{"compound": "orthorhombic CaZrO3(001) deposited on cubic CdS(110)", "method": "r2SCAN+rVV10", "work of separation [J/m^2]": 1.21, "shortest nearest-neighbour distance across the interface [Å]": 2.29, "interface dipole Δ [eV]": -1.04}